{"formula": "Fe2GeMnSi", "sg": "Pmma", "xc": "DFT-r2SCAN", "density [g/cm³]": 6.679, "mean distance to the nearest neighbour [Å]": 2.417}
{"formula": "Cd5Hg3S8", "sg": "P3m1", "case": "P3m1-ordered, unlike-pair fraction 12%", "xc": "DFT-r2SCAN", "density [g/cm³]": 5.728, "mean distance to the nearest neighbour [Å]": 2.555, "lattice constant a [Å]": 4.181, "lattice constant c [Å]": 27.20}